orthorhombic Li2CuSiS4 (Pmn21) | r²SCAN | hole mass (along a): 0.51 m_e | hole mass (along c): 4.2 m_e | hole mass (along b): 8.1 m_e
monoclinic CdH3SI3 (Pm) | r2SCAN+rVV10 | hole mass (along c): 1.2 m_e | hole mass (along b): 1.3 m_e | hole mass (normal to the bc plane): 37 m_e
NaAgS2O3·H2O (Pc) | r²SCAN | hole mass (along [101]): 0.88 m_e | hole mass (along [10−1]): 2.2 m_e
Rb3MnCl6 (P21/c) | r2SCAN+U+rVV10 | hole mass (along b): 2.6 m_e | hole mass (along a): 3.3 m_e
monoclinic TlGeIBr2 (Cm) | r2SCAN+rVV10 | hole mass (at 21° from c): 0.088 m_e | hole mass (across that direction): 0.17 m_e
monoclinic copper manganese iridium oxide (CuMnIrO6) (C2/c) | r2SCAN+U | hole mass (along b): 2.1 m_e | hole mass (at 6° from [10−1]): 2.5 m_e | hole mass (at 23° from the normal to the bc plane): 4.4 m_e
TbPS4 (I41/acd) | r²SCAN | hole mass (in the ab plane): 2.2 m_e | hole mass (along c): 1.1 m_e
monoclinic lanthanum silver selenide (LaAgSe2) (Pm) | r2SCAN+rVV10 | hole mass (at 10° from the normal to the ab plane): 0.24 m_e | hole mass (along b): 1.4 m_e | hole mass (at 10° from a): 3.7 m_e
monoclinic strontium manganese oxide (Sr2MnO4) (P21/c) | r2SCAN+U | hole mass (at 10° from a): 16 m_e | hole mass (at 10° from the normal to the ab plane): 19 m_e | hole mass (along b): 23 m_e
hexagonal cesium rubidium gold hydride (CsRbAuH3) (P63/mmc) | r²SCAN | hole mass (in the ab plane): 1.1 m_e | hole mass (along c): 1.3 m_e
monoclinic ZnInGaSe2S2 (C2) | r²SCAN | hole mass (at 3° from a): 0.43 m_e | hole mass (along b): 1.1 m_e | hole mass (at 3° from the normal to the ab plane): 3.4 m_e
CaPdScO4 (C2/c) | r²SCAN | hole mass (at 10° from the normal to the bc plane): 6.5 m_e | hole mass (along b): 7.8 m_e | hole mass (at 10° from c): 9.5 m_e